{"compound": "Li4Zn4As3P", "space_group": "P-43m", "method": "PBE+D3(BJ)", "average electron effective mass [m0]": 0.09}